Simulation summary

Calculations on RbNa2BO3 (space group Pmmn, orthorhombic) with r2SCAN + spin-orbit coupling yield a spin-splitting energy ΔE (VB) of 0.00 meV, a valence-band spin-splitting strength αv of 0.00 eV Å, a magnitude of the conduction-band spin splitting of 0.00 meV and a spin-splitting coefficient αCB of 0.00 eV Å.

Calculations on CaMgSn (space group Pnma) with r²SCAN (remark: metallic, and in good metals electrons carry most of the heat) yield a ratio of bulk to shear moduli (K/G) of 1.30, a longitudinal elastic wave velocity (vl) of 4.89 km/s, a transverse acoustic velocity of 3.01 km/s, a mean sound velocity vm of 3.32 km/s, a Debye characteristic temperature of 330 K and a minimum lattice thermal conductivity κ_min of 0.68 W/m-K.

With r²SCAN, we obtain for B33 HfNi (space group Cmcm) a real part of the dielectric function at 633 nm of -0.93 and a dielectric loss factor ε″ at 633 nm wavelength of 19.

Calculations on Ta6RhPt (space group Pm-3) with r²SCAN yield a Ta 5d electron count per atom (filled states) of 4.0, a band center ε_5d − EF of occupied Ta states of -2.63 eV, a Rh 4d electron count per atom (filled states) of 8.1, a band center ε_4d − EF of occupied Rh states of -3.51 eV, a Pt 5d electron count per atom (filled states) of 8.7 and a band center ε_5d − EF of occupied Pt states of -4.79 eV.

Calculations on PdPuO4 (space group P2_1/c, monoclinic) with r2SCAN shifted to the HSE06 gap yield a refractive index at 589 nm for light polarized almost perpendicular to the bc plane of 3.23, a refractive index nb at 589 nm of 3.68 and a n at 589 nm along the indicatrix axis 9° from the crystallographic c axis of 5.08.

With r2SCAN+rVV10, we obtain for C10H14N2NiO6 (space group P2_1, monoclinic) a second-order elastic constant C11 of 37.4 GPa, a second-order elastic constant C12 of 5.0 GPa, a second-order elastic constant C13 of 9.0 GPa, a second-order elastic constant C22 of 43.5 GPa, a second-order elastic constant C23 of 6.4 GPa and a second-order elastic constant C33 of 90.2 GPa.

Calculations on SmSI (space group R-3m, rhombohedral) with r2SCAN+rVV10 yield a DOS effective mass md* of the conduction band of 3.9 mₑ, an effective conduction band density of states (300 K) of 2e+20 cm^-3, an energy difference between the first and second conduction bands of 0.65 eV, an effective mass of holes of 0.89 mₑ, a density of states effective mass of holes of 0.90 mₑ and an effective density of states in the valence band at 300 K of 2.1e+19 cm^-3.

Calculations on CaLa14Sc (space group P4/mmm, tetragonal) with r²SCAN yield a mean atomic volume of 37.6 Å³/atom.

With r2SCAN+rVV10, we obtain for La5Se6 (space group C2/m, monoclinic) a La 5d electron count per atom (filled states) of 2.0, a La 4f electron count per atom (filled states) of 0.2, a band center ε_4f − EF of occupied La states of -2.74 eV, a Se 4p electron count per atom (filled states) of 4.5 and a band center ε_4p − EF of occupied Se states of -3.89 eV.

With r²SCAN, we obtain for EuNiIO6 (space group P312) a net magnetic moment μ of 0.89 μB/atom.

With r2SCAN+rVV10, we obtain for 1T-CrTe2 (space group P-3m1, trigonal) a spectral position of the reflectivity minimum of 650 nm and a reflectance at the local minimum of the reflection spectrum of 31 %.

Calculations on La6RuIr2Pd (space group R3) with r²SCAN yield a shortest La–Ru bond length of 2.82 Å, a shortest La–Ir bond length of 2.91 Å and a shortest La–Pd bond length of 2.98 Å.

With r2SCAN+rVV10, we obtain for K3Tl3CaBr8 (space group R-3m) an effective mass of conduction electrons within the a–b plane of 0.43 mₑ and an electron effective mass along c of 0.92 mₑ.

With r²SCAN, we obtain for Sn3P4 (space group C2/m, monoclinic) a mean atoms-in-molecules (AIM) charge on Sn of 0.94 e and a mean atoms-in-molecules (AIM) charge on P of -0.70 e.

Calculations on BaTaF7 (space group P2_1/c, monoclinic) with r²SCAN yield a Ba 5p electron count per atom (filled states) of 5.9, a band center ε_5p − E_VBM of occupied Ba states of -8.76 eV, a Ta 5d electron count per atom (filled states) of 2.0, a band center ε_5d − E_VBM of occupied Ta states of -4.38 eV, a F 2p electron count per atom (filled states) of 5.6 and a band center ε_2p − E_VBM of occupied F states of -2.66 eV.

With r²SCAN, we obtain for Ce4NpO10 (space group I4/mmm, tetragonal) a net magnetization of 0.17 T.

With r2SCAN+rVV10, we obtain for ordered Hg0.25Zn0.75Se (space group Pmn2_1, orthorhombic) a rigidity modulus of 23.9 GPa, a Young's modulus (Y) of 63.8 GPa, a Poisson ratio (ν) of 0.33, a density of 6.19 g/cc, an inverse volume compressibility of 63.5 GPa and a universal elastic anisotropy index of 0.28.

Calculations on Ca2PtAu2 (space group C2/m, monoclinic) with r²SCAN yield an imaginary part of the interband dielectric function at 0.5 eV of 33, an imaginary part of the interband dielectric function at 0.75 eV of 38, an imaginary part of the interband dielectric function at 1 eV of 24, an imaginary part of the interband dielectric function at 1.25 eV of 16, an imaginary part of the interband dielectric function at 1.5 eV of 12 and an imaginary part of the interband dielectric function at 2 eV of 14.

With r²SCAN, we obtain for Mg2PdAg5 (space group Pbam) a bulk resistivity times mean free path along the axis where the product is largest of 12.1 ×10⁻¹⁶ Ω m².

With r²SCAN, we obtain for Li3PdIn2O6 (space group C2/m, monoclinic) a CBM effective mass of 2.20 mₑ.

With r²SCAN, we obtain for Sc2PtSi (space group Amm2, orthorhombic) a width of the hyperbolic region of 0.45 eV and an average interband contribution to Im(ε) in the 800–2500 nm range of 28.

With r2SCAN+U, we obtain for BiFe2CmO6 (space group Pmc2_1, orthorhombic) an E_hull of 17 meV per atom, a density of 9.23 g/cc, a net magnetic moment of 0.00 μB per formula unit and a heat of formation with spin-orbit effects included of -2.060 eV/atom.

Calculations on CoS (space group P4/nmm) with r2SCAN+rVV10 yield a real part of the dielectric function at 633 nm of 5.5 and a dielectric loss factor ε″ at 633 nm wavelength of 16.

With r2SCAN+rVV10, we obtain for AgAuSn2Te4 (space group P2/m) a real part of the dielectric function at 633 nm of 7.2 and a dielectric loss factor ε″ at 633 nm wavelength of 22.

With r²SCAN, we obtain for Rh5Zn2Al (space group I4/mmm, tetragonal) a ħω_p of 4.37 eV, a Fermi-surface rms average of vF of 3.90 ×10⁵ m/s, a product of resistivity and mean free path of 10.7 ×10⁻¹⁶ Ω m², a min. plasma freq. of 3.82 eV, a largest principal value of ωp of 4.62 eV and a resistivity–mean free path product along the best axis of 9.87 ×10⁻¹⁶ Ω m².

With r²SCAN, we obtain for BaCu3Zn9 (space group C2/m, monoclinic) an imaginary part of the interband dielectric function at 3 eV of 10 and an imaginary part of the interband dielectric function at 5 eV of 4.4.

Calculations on Na4UO5 (space group I4/m, tetragonal) with r2SCAN shifted to the HSE06 gap + spin-orbit coupling yield a static index of refraction (electronic only) of 1.81, an electronic part of the relative permittivity (εel) of 3.26, a n(589 nm) of 1.84, a birefringence Δn at long wavelengths of 0.073, a refractive-index anisotropy at 589 nm of 0.069 and an Abbe no. of 30.

Calculations on beta-Ca(BH4)2 (space group P4_2/m, tetragonal) with r²SCAN yield a DOS effective mass md* of the conduction band of 2.5 mₑ, an effective conduction band density of states (300 K) of 1e+20 cm^-3, an energy difference between the first and second conduction bands of 0.04 eV, an effective mass of holes of 1.2 mₑ, a density of states effective mass of holes of 1.1 mₑ and an effective density of states in the valence band at 300 K of 3.1e+19 cm^-3.

With r²SCAN, we obtain for the 119Sn Mössbauer spectrum of LaYCu4Sn4 (space group P4mm) a ⟨δ⟩ relative to CaSnO3 or SnO2 of 1.80 mm/s.

With r²SCAN, we obtain for K2TcO4 (space group C2/m, monoclinic) a largest magnetic moment from the spin density integrated over an atomic sphere of 0.40 μ_B.

With r2SCAN+rVV10, we obtain for Na2NdBiTe4 (space group P2/m, monoclinic) a CBM effective mass of 0.26 mₑ.

With r²SCAN, we obtain for CrAsTe (space group Pca2_1, orthorhombic) an effective density of states in the valence band at 300 K of 1.5e+19 cm^-3, a spacing between the uppermost valence band and the next one of like spin of 0.19 eV and an absolute VBM↑–VBM↓ separation of 0.16 eV.